DFT results

Within our DFT code (PBE, 216 sites), the NV⁻ defect with two side carbon atoms in cubic SiC strained by (+2, +2, −2)% is found to have a D_ZFS of 636.4 MHz, an E (ZFS) of 318 MHz and an isotropic ¹³C hyperfine coupling constant A_iso at C1 of 47.9 MHz.
Within VASP (PBE), the VV⁰ defect in cubic SiC with one tin atom in a back position at a strain of (+2, −2, +1.3)% is found to have a D_ZFS of 1602 MHz and an E (ZFS) of 112 MHz.